Computed values

At the r2SCAN+rVV10 level, trimethylsilyl chloride on clean Ti(0001) (molecular adsorption, coverage 0.84 nm⁻²) (remark: the slab's magnetism is unchecked; the slab's magnetism is probably much exaggerated; at best metastable, as a reacted form is lower in r2SCAN+rVV10) shows an adsorbate-induced work function change of -1.21 eV and a modulus of the adsorbate's Hirshfeld-projected spin magnetic moment of 0.41 μB.
According to optB88-vdW//PBE0-D3(BJ), the gas-phase reaction SiH2(CH3)2 → C2H6 + SiH2 (remark: not checked against measurements) has a Δ_rH(298 K) of 263.3 kJ/mol.
According to r2SCAN, Ti dissolved in Ta (Im-3m, #229) (remark: this method missed its lab check on differences between solutes) has an equilibrium activation enthalpy of vacancy-assisted diffusion, with its most stable site as the zero of energy of 3.78 eV.
According to r2SCAN+rVV10//rev-vdW-DF2, the dissociation of adsorbed CH3CH2CH2C into adsorbed CH3CH2CHC and H on the N/Ti-terminated TiN(100) surface (remark: not checked against measurements) has a reaction energy with each species adsorbed separately of 0.48 eV.
At the B2GP-PLYP-D3(BJ)//ωB97X-D3(BJ) level, gaseous Se(SH)⁺ (triplet, cation of: (sulfanyl)selenium) (remark: the singlet is spin-contaminated, so the true gap may differ much; a ground state's spin is unsure) shows a S–T gap E_singlet − E_triplet (without ZPVE) of 0.03 eV.
According to ωB97M-V/SMD//B3LYP-D4 with no outer waters, aqueous [Ni(C5H7NO4)(H2O)3] (octahedral, triplet, ligand bound by 1 amine N and 2 carboxyl O; ligand, in any protonation state: L-glutamate) has a HOMO energy level (E_HOMO) of -9.475 eV, a LUMO level (possibly a diffuse orbital) of 0.633 eV, an implicit-solvent free energy of solvation of -227.3 kJ/mol and an electric dipole moment of 15.34 D.
According to optB86b-vdW on r2SCAN geometries, a Sn(Cu) center in CuAl2 (I4/mcm, #140) (chemical-potential range limited by precipitation of the pure elements or by vacancies forming spontaneously, without other compounds as competing phases) (remark: not checked against measurements) has a solution energy of Sn under Cu-rich conditions, relative to bulk Sn of 1.89 eV and a solution energy of Sn under Al-rich conditions, relative to bulk Sn of 1.42 eV.
According to r2SCAN, an O atom (neighbours Ga at 1.82 Å (which has 4 O), Ga at 1.87 Å (4 O), Zn at 1.93 Å (4 O); 3.18 Å from the defect) at an O vacancy holding two H (charge 0; as two H on metals; the missing O was bonded to 3 Ga; nearest metals Ga at 1.6 Å, Ga at 2.0 Å, Ga at 2.1 Å, Ga at 3.5 Å and Ga at 3.5 Å) in a-GaZnO (Ga:Zn = 5:1) (remark: not checked against measurements; a learned potential made the glass; with the core hole its sign may differ) has an O 1s BE shift (initial state only) vs. mean O BE of the defect-free film of 0.57 eV and an initial-state ΔBE(O 1s) vs. the same atom without the defect of 0.39 eV.
According to ωB97M-V//ωB97X-D3(BJ), the gas-phase dissociation AlCl3(SMe2) → AlCl2(SMe2) + Cl (remark: not checked against measurements) has a 0 K bond dissociation energy of 5.35 eV.
According to r2SCAN, an In atom (bonded to 6 O; 3.43 Å from the defect) at interstitial H (charge -1; as a hydroxyl; nearest metals Zn at 2.5 Å, Zn at 2.5 Å, Zn at 2.6 Å, In at 2.6 Å and In at 2.6 Å) in amorphous In-Zn oxide (In:Zn = 1:1) (remark: not checked against measurements; a learned potential made the glass; metals trap two of the electrons, and in HSE06 such forms are almost never as stable as charge +1; without the cell's charged background, about 0.2 eV higher per unit of positive charge; with the core hole its sign may differ) has an In 1s BE shift (initial state only) vs. mean In BE of the defect-free film of -0.34 eV and an initial-state ΔBE(In 1s) vs. the same atom without the defect of 0.07 eV.
According to LC-ωPBE-D3(BJ)/SMD//B3LYP-D4 with no outer waters, the aqueous conversion of [Ru(C2H3O2)2(H2O)4]⁺ (octahedral, doublet, ligand bound by 2 carboxyl O) to [Ru(C2H3O2)(C2H4O2)(OH)(H2O)3]⁺ (octahedral, doublet, ligand bound by 2 carboxyl O, protonated at carboxyl O) (balanced by liquid water; ligand, in any protonation state: acetate) (remark: not checked against measurements) has a change in standard Gibbs free energy at 25 °C of 3.6 kJ/mol.
According to r2SCAN+rVV10, the etch step HF(g) → F (on 1 W) + H (on 3 W) (HF breaking its H-F bond) on bare WC(0001), ending in W (in-plane supercell area: 0.88 nm2) has a zero-point correction to the activation barrier from the adsorbed state of -0.12 eV, a zero-point energy correction to the transition-state energy, relative to the separated reactants of -0.09 eV, a ZPE contribution to the adsorption energy of the unreacted adsorbed state of 0.02 eV and a reaction ZPE change, ΔZPE_rxn (product minus separated reactants) of -0.01 eV.
According to r2SCAN, an In atom (bonded to 5 O; 2.84 Å from the defect) at an O vacancy (charge +2; the missing O was bonded to 3 In and 1 Ga; nearest metals In at 2.0 Å, Ga at 2.2 Å, In at 2.4 Å, In at 2.8 Å and Zn at 3.5 Å) in underdense amorphous InGaZnO4 of density 4.75 g/cm³ (remark: not checked against measurements; a learned potential made the glass; without the cell's charged background, about 0.2 eV higher per unit of positive charge; with the core hole its sign may differ) has an In 1s BE shift (initial state only) vs. mean In BE of the defect-free film of 0.52 eV and an initial-state ΔBE(In 1s) vs. the same atom without the defect of 0.01 eV.
According to HISS, a Co(i) center in α-Al2O3 (net magnetization 2 μB (q = +1), 1 μB (q = 0)) (remark: one charge is never the lowest (negative U); a lower electronic state was found; such values missed their lab check) has an emission bandwidth at 0 K for hole capture by a center of charge 0 of 0.74 eV.
At the scalar-relativistic r2SCAN level, an isolated system of one neutral cobalt atom and one neutral arsenic atom (lowest unrestricted SCF solution located) shows an expectation value of S² at a separation of 1.2 Å of 2.01, an expectation value of S² at a separation of 1.3 Å of 0.00, an expectation value of S² at a separation of 1.4 Å of 0.00, an expectation value of S² at a separation of 1.5 Å of 0.00, an expectation value of S² at a separation of 1.6 Å of 2.10 and an expectation value of S² at a separation of 1.8 Å of 2.31.
At the optB88-vdW//rev-vdW-DF2 level, the reaction Ir(acac)* + O* → Ir(CH3C(O)CC(CH3)O)* + OH* on Ir(111) (acac: acetylacetonate) (remark: this method puts whole depositions too far uphill) shows a reaction energy with each species adsorbed separately of 0.15 eV.
According to ωB97X-D3(BJ), gaseous Nb(NtBu)(OH) (name: (tert-butylimido)(hydroxo)niobium) (remark: a ground state's spin is unsure) has a net Hirshfeld charge on the Nb atom of 0.54 e, a net Hirshfeld charge on the t-butylimido ligand of -0.30 e, a Hirshfeld charge of the hydroxo ligand of -0.24 e, a Hirshfeld atomic spin population of niobium of 1.96, a NtBu spin population (Hirshfeld) of 0.00 and a Hirshfeld ρ_s(OH ligand) of 0.04.
At the r2SCAN + Landauer transport level, the Σ3 (441)/(225)[1-10] ATGB in CsCl-type NiAl (remark: this method missed its lab check on pure metals' clean boundaries; a lower structure may exist) shows a RA of 0.725 fΩ m², a R̄ (incident from (441) grain) of 43.2 %, a R̄ (incident from (225) grain) of 42.6 % and a G/A (Landauer) of 0.5912 ×10¹⁵ S/m².
According to r2SCAN-D4/SMD//B3LYP-D4 with no outer waters, the aqueous conversion of [Sr(NH3)(H2O)8]²⁺ (tricapped trigonal prismatic, singlet) to [Sr(NH3)(H2O)7]²⁺ (square antiprismatic, singlet) (stoichiometry completed with H₂O(l)) (remark: not checked against measurements) has a change in standard Gibbs free energy at 25 °C of -6.4 kJ/mol.
According to PBEsol on r2SCAN geometries, the model's 14 N atoms bonded to five Ti and one Hf in the electrode in a stack of amorphous HfO2 between TiN(001) electrodes (remark: atoms' shifts narrowly missed their lab check; one small model of the interface; the stack has a lower, rebuilt form) has an average initial-state N 1s core-electron binding energy shift (ΔCEBE) from the mean line in the electrode interior of 0.01 eV, a lowest N 1s binding energy shift in the initial-state approximation, relative to the average binding energy in the electrode interior of -0.18 eV and a highest nitrogen 1s core-level binding-energy shift (initial state) from the average over the interior of the electrode of 0.19 eV.
At the r2SCAN with spin–orbit coupling + Boltzmann transport with a constant relaxation time level, Ti2Rh (I4/mmm, #139) (r2SCAN-relaxed structure) (remark: the same calculation in r2SCAN missed its lab check on Hall coefficients for a constant mean free path) shows an ordinary Hall coefficient for B ∥ a and ω_cτ ≪ 1 at 295 K (R_H < 0 for electrons) of -0.607 ×10⁻¹⁰ m³/C, an ordinary weak-field Hall coefficient at 295 K with the field along the c axis (negative for electron-like carriers) of 4.43 ×10⁻¹⁰ m³/C and a directionally averaged low-field Hall coefficient R_0 at T = 295 K of 1.07 ×10⁻¹⁰ m³/C.
According to B2GP-PLYP-D3(BJ)//ωB97X-D3(BJ), gas-phase Nb(OH)2 fragmentation yielding Nb(OH) and OH (remark: not checked against measurements) has a 0 K bond dissociation energy of 5.67 eV.
According to LAK + Boltzmann transport with a constant relaxation time, NaPd3Si2 (Imm2) (r2SCAN structure, axes c < a < b) (remark: the same calculation in r2SCAN missed its lab check on Hall coefficients for a constant mean free path) has an ordinary Hall coefficient for B ∥ a and ω_cτ ≪ 1 at 295 K (R_H < 0 for electrons) of 2.56 ×10⁻¹⁰ m³/C, a 295 K ordinary Hall coeff. (low field, B along b, − for electrons, + for holes) of -12.2 ×10⁻¹⁰ m³/C, an ordinary weak-field Hall coefficient at 295 K with the field along the c axis (negative for electron-like carriers) of -7.30 ×10⁻¹⁰ m³/C and a directionally averaged low-field Hall coefficient R_0 at T = 295 K of -5.66 ×10⁻¹⁰ m³/C.
According to LAK + Boltzmann transport with a constant mean free path, filled beta-Mn-type Mo3Pd2N (r2SCAN-relaxed structure) (remark: the same calculation in r2SCAN missed its lab check; the mean Hall coefficient's sign depends on the scattering that is assumed) has a 295 K ordinary Hall coeff. (low field, − for electrons, + for holes) of 5.86 ×10⁻¹⁰ m³/C.
According to r2SCAN, an O atom (bonded to 3 Ga at 1.87 to 1.92 Å) in a-InGaO (In:Ga = 1:5) (melt-quench model no. 2, without defects) (remark: such values missed their lab check; a learned potential made the glass) has a NQCC C_Q for ¹⁷O of 7.00 MHz and a quadrupole asymmetry parameter η of 0.26.
At the r2SCAN+rVV10 level, O-deficient, Be-doped monoclinic Hf0.5Zr0.5O2 (P21/c), 6.25% of cation sites holding Be and 3.12% of O sites empty for charge neutrality (zero pressure, one Hf15Zr15Be2O62 SQS) (remark: not checked against measurements) shows an energy difference from the polar Pca2_1 phase, E − E(Pca2_1) of -35.4 meV per formula unit.
At the r2SCAN level, an O atom (bonded to 1 In, 1 Ga and 2 Zn at 1.89 to 2.25 Å) in amorphous In-Ga-Zn-O (In:Ga:Zn = 2:1:3) (melt-quench model no. 1, without defects) (remark: such values missed their lab check; a learned potential made the glass) shows a NQCC C_Q for ¹⁷O of 3.35 MHz and a quadrupole asymmetry parameter η of 0.51.
At the r2SCAN with HSE06 band edges level, a P(i) center in o-HfO2 (Pca2_1, #29) (remark: a lower state may be missing; such peaks were too low in GaN) shows an emission peak energy for radiative hole capture in charge state -1 of 1.94 eV.
According to transition-state theory on r2SCAN+rVV10, the reaction [C2H3O2]* + Mo(CO)6 → [C2H3O2]Mo(CO)5* + CO at a full inhibitor layer of acetic acid (bound by AcOH → C2H3O2* + ½ H2; 7.4 per nm²), less one molecule per cell, on clean W(110) (1.48 nm² slab cell, gas phase at 10 Pa) (remark: not checked against measurements; a lower path may exist; with estimated vibrations) has a log10 of the net turnover frequency in s⁻¹ at 150 °C, neglecting competing reactions of -22.5, a log10 of the net turnover frequency in s⁻¹ at 250 °C, neglecting competing reactions of -18.7 and a log10 of the net turnover frequency in s⁻¹ at 350 °C, neglecting competing reactions of -16.1.
According to DLPNO-CCSD(T)/CBS//B3LYP-D4 plus ωB97M-V/SMD solvation, the reaction of F⁻(aq) with the low-k SiOCH model cluster Si(CH3)2F-OSiH3 that breaks the Si–O bond (plus 3 explicit H2O, etchant conc. 1 M, proceeding associatively) (remark: this method missed its lab check) has a relative Gibbs energy of the pre-reactive complex (25 °C, separated reactants as zero) of 43.1 kJ/mol, a Gibbs free energy of the first transition state (Si-F bond formation) relative to the separated reactants at 25 °C of 54.6 kJ/mol, a relative Gibbs energy of the intermediate adduct (25 °C, separated reactants taken as zero) of 41.0 kJ/mol, a G_rel(TS2) at 25 °C (Si–O bond rupture, isolated reactants = 0) of 76.3 kJ/mol and a relative Gibbs energy of the post-reaction complex (25 °C, separated reactants as zero) of 52.6 kJ/mol.
At the HSE06 ΔSCF on r2SCAN+rVV10 geometries level, a surface Si atom (bonded to 3 N; 0.1 Å below the surface's top heavy atom; one of 3 alike) of beta-Si3N4 (10-10) (clean surface) (remark: its lab check passed, but had no case like this) shows a Si 2p3/2 core ionization energy (vacuum-level reference, calibrated using one measured peak) of 108.44 eV and a XPS chemical shift of Si 2p3/2 from the substrate component of 1.01 eV.
At the LAK + Boltzmann transport with a constant mean free path level, ZrOsGe (P-62m, #189) (r2SCAN-relaxed structure) (remark: the same calculation in r2SCAN missed its lab check; so anisotropic that a polycrystal's value can lie far from the mean) shows a single-band carrier concentration at 295 K from the absolute value of the mean R_H of 1.29 ×10²² cm⁻³ and a Hall mobility at 295 K divided by the mean free path in nm of 3.05 cm2/V·s.